Computed values

compound, space group, functional, result
H6 Pd1 Rh1 Sr2, I4/mmm, DFT-r2SCAN, interband ε2 (3 eV) 1.7; interband ε2 (5 eV) 2.4
LiLuCuAl, F-43m, DFT-r2SCAN, plasma frequency 1.31 eV; rms Fermi velocity 3.05 ×10⁵ m/s; resistivity times mean free path 88.7 ×10⁻¹⁶ Ω m²
Ga11 Hf3 Zn1 Zr1, P4mm, DFT-r2SCAN, calculated band gap 0.0 eV
Cr1 Nb1 P1, P6̄2m, DFT-r2SCAN, states at the Fermi level per eV per atom of its element (Nb 4d) 0.56; states at the Fermi level per eV per atom of its element (Cr 3d) 0.84; states at the Fermi level per eV per atom of its element (P 3p) 0.076
Bi1 Pd2 Pt1, P4/mmm, DFT-r2SCAN, field gradient Vzz (Pd) -8.74 ×10²¹ V/m²; field gradient's asymmetry (Pd) 0.30; quadrupole coupling size (Pd) 139 MHz; highest NQR line (Pd) 41.1 MHz; field gradient Vzz (Bi) 3.02 ×10²¹ V/m²; field gradient's asymmetry (Bi) 0.00
Co1 K1 Na2 O4, I4̄2m, r²SCAN+U shifted to the HSE06 gap, calculated onset above band gap 0.03 eV; onset of direct absorption at 10 per μm 2.44 eV; direct absorption at 589 nm 0.00 per μm; efficiency of an ideal solar cell 0.5 μm thick by direct absorption 14.0 %
Li3 O6 Rh2 Tl1, C2/m, DFT-r2SCAN, mean Bader charge (Li) 0.91 e; mean Bader charge (Tl) 1.49 e; mean Bader charge (Rh) 1.29 e; mean Bader charge (O) -1.13 e
Cs3 Pa1 Pu2 S6, C2/m, r²SCAN+rVV10, "sizes of spin moments (with spin-orbit coupling, Pa) 0.91 μB; sizes of spin moments (with spin-orbit coupling, Pu) 4.77 μB; net spin moment (with spin-orbit coupling) 11.61 μB per formula unit"